Task: estimate the PBEsol result for Ni3Sn2Sb2 (#12) (+2% biaxial strain in the (100) plane, other dimensions held).
Answer: average nearest-neighbor distance 2.611 Å, smallest first-neighbour distance of antimony 2.651 Å and first-shell Sb bond distance (max.) 2.704 Å

Q: What does PBEsol give for Ti2PbCN2 (#156) (on the lattice of Ti2NiCN2)?
A: The average nearest-neighbor distance is 2.082 Å and the average distance from the Pb site to its 3 nearest neighbors is 2.281 Å.

Q: What does rev-vdW-DF2 give for PtTe (R-3m) (+1.5% biaxial strain in the (0001) plane, other dimensions held)?
A: The average nearest-neighbor distance is 2.638 Å, the smallest first-neighbour distance of tellurium is 2.638 Å and the first-shell Te bond distance (max.) is 2.638 Å.

Task: estimate the PBEsol result for LaSb5O12 (#166) (+2.4% biaxial strain in the (0001) plane, other dimensions held).
Answer: average nearest-neighbor distance 2.043 Å, smallest first-neighbour distance of oxygen 1.992 Å and first-shell O bond distance (max.) 2.024 Å

Q: What does PBE give for HfTa2Nb2C5 (Imm2) (+3% biaxial strain in the (001) plane, other dimensions held)?
A: The average nearest-neighbor distance is 2.279 Å, the smallest first-neighbour distance of hafnium is 2.318 Å and the first-shell Hf bond distance (max.) is 2.325 Å.

Task: estimate the PBEsol result for ordered Zr0.5Ti0.5PdSi2 (#6) (+1.5% shear strain between [010] and [001]).
Answer: average nearest-neighbor distance 2.472 Å, smallest first-neighbour distance of palladium 2.466 Å and first-shell Pd bond distance (max.) 2.754 Å

Q: What does PBE give for TaNb2WC2 (#156) (-3% biaxial strain in the (0001) plane, other dimensions held)?
A: The average nearest-neighbor distance is 2.140 Å, the smallest first-neighbour distance of tungsten is 2.110 Å and the first-shell W bond distance (max.) is 2.110 Å.

Q: What does PBE+D3(BJ) give for InGa3Se3S (P3m1) (+2% biaxial strain in the (0001) plane, other dimensions held)?
A: The average nearest-neighbor distance is 2.510 Å, the smallest first-neighbour distance of indium is 2.625 Å and the first-shell In bond distance (max.) is 2.627 Å.

Task: estimate the PBEsol result for high-temperature tetragonal lanthanum cuprate (+3.6% biaxial strain in the (110) plane, other dimensions held).
Answer: average nearest-neighbor distance 2.163 Å, smallest first-neighbour distance of copper 1.913 Å and first-shell Cu bond distance (max.) 1.913 Å

Q: What does PBE give for lanthanum oxytelluride (La2O2Te) (#139) (on the lattice of Gd2O2Te)?
A: The average nearest-neighbor distance is 2.553 Å and the average distance from the La site to its 4 nearest neighbors is 2.335 Å.

Task: estimate the PBEsol result for ordered In0.5Ga0.5N (#115) (+4.5% uniaxial strain along [001], other dimensions held).
Answer: average nearest-neighbor distance 2.045 Å, smallest first-neighbour distance of gallium 2.002 Å and first-shell Ga bond distance (max.) 2.002 Å

Q: What does PBEsol give for ordered CuIn0.5Ga0.5S2 (#82) (on the lattice of Cu2InGaSe4)?
A: The average nearest-neighbor distance is 2.437 Å and the average distance from the S site to its 4 nearest neighbors is 2.461 Å.

Q: What does PBE give for a nanosheet of vanadium disulfide (VS2) (on the lattice of VSe2)?
A: The average nearest-neighbor distance is 2.387 Å, the distance between the outermost atomic planes is 2.801 Å and the average distance from the S site to its 3 nearest neighbors is 2.387 Å.

Q: What does PBEsol give for a nanosheet of SnSeTe?
A: The average nearest-neighbor distance is 2.795 Å, the distance between the outermost atomic planes is 3.393 Å, the lattice parameter a is 3.904 Å and the average distance from the Sn site to its 6 nearest neighbors is 2.824 Å.

Q: What does PBE give for BeGa2O4 (P21/m) (+3.6% biaxial strain in the (001) plane, other dimensions held)?
A: The average nearest-neighbor distance is 1.787 Å, the smallest first-neighbour distance of gallium is 1.849 Å and the first-shell Ga bond distance (max.) is 1.940 Å.

Task: estimate the PBEsol result for CoNi3Ge2Si2 (#6) (+2.25% shear strain between [001] and [010]).
Answer: average nearest-neighbor distance 2.281 Å, smallest first-neighbour distance of cobalt 2.242 Å and first-shell Co bond distance (max.) 2.768 Å